Ge3N4 (space group P31c) (-1.6% biaxial strain in the (0001) plane) was studied in GGA-PBE, where its length of lattice vector a equals 8.164 Å, its c-axis length equals 6.062 Å, its density ρ equals 5.200 g/cm3, its average nearest-neighbour interatomic distance equals 1.839 Å, its shortest N–neighbor distance in the first coordination shell equals 1.831 Å and its longest N–X distance (X = first-shell neighbor) equals 1.860 Å. When unstrained Ge3N4 (α, P31c) is measured, a = 8.202, c = 5.941 Å and the density is 5.25 g/cm³.
ordered In₀.₅Ga₀.₅As₀.₅Sb₀.₅ (space group R3m, #160) (ε_biax = -3% in the (0001) plane) was studied in PBE+D3(BJ), where its D(E) averaged from about 0.2 eV below to about 0.2 eV above E_F equals 0.148 states/eV per atom, its strain energy E_s equals 16.27 meV atom⁻¹ and its mean in-plane stress σ_∥ (positive = tensile) equals -3.013 GPa.
Within PET-OMAD-S (machine-learned potential), Bi2O3 (space group P-3m1) (at 4.5 GPa) (remark: without LO-TO splitting) is found to have a highest phonon wavenumber at q = 0 (without LO–TO splitting) of 422 1/cm.
H2YGaO4 (space group Pm) (-3% biaxial strain in the (001) plane) was studied in GGA-PBE, where its electron effective mass m* equals 0.40 m0.
CdHgTe2 (space group P3m1) (+0.5% uniaxial strain along [11-20]) was studied in GGA-PBEsol, where its minimum optical phonon frequency ω_min at the Γ point (imaginary modes negative) equals 22.21 1/cm.
Within rev-vdW-DF2, AlAsNP (space group P3m1, #156) is found to have a density ρ of 3.361 g/cm3, an average nearest-neighbour interatomic distance of 2.103 Å, a length of lattice vector a of 3.247 Å, a c-axis length of 7.948 Å and an avg. NN distance at the As site (3 neighbors) of 2.330 Å.
TaGe (space group F4̄3m, #216) was studied in AM05, where its D(E) averaged from about 0.2 eV below to about 0.2 eV above E_F equals 0.816 states/eV per atom and its mean Fermi velocity ⟨v_F⟩ equals 3.818 10⁵ m/s.
Sn₂CSi₅ (space group Cmm2, #35) was studied in GGA-PBEsol, where its V/N equals 20.2 Å^3/atom.
AlBN₂ (space group Pmm2, #25) was studied in r²SCAN (remark: doubtful: it includes the strain energy of another functional's geometry), where its formation energy equals -0.93 eV atom⁻¹.
Within MACE-MPA-0+D3(BJ) (machine-learned potential), NaBiZr₂O₆ (space group R3, #146) is found to have a V/N of 13.9 Å^3/atom.
SrPbP (space group P6̄m2, #187) was studied in MACE-MPA-0 (machine-learned potential), where its formation energy equals -0.42 eV atom⁻¹.
Within WC, TaNbV3Mn (space group R3m) (+2% biaxial strain in the (0001) plane, other dimensions held) is found to have a D(E) averaged from about 0.2 eV below to about 0.2 eV above E_F of 0.520 states/eV per atom.